Computed values

Task: estimate the RPBE on rescaled PBEsol geometries result for a freestanding 1.19 nm thick membrane with (0001) surface orientation, made of Co (P63/mmc) (thickness: 6 atomic layers, adsorbate: H (ordered, top side only), coverage: 9.6 atoms/nm²) (remark: not checked against measurements).
Answer: adsorption energy per H atom (against ½ H2, negative if bound, without zero-point energy) -0.36 eV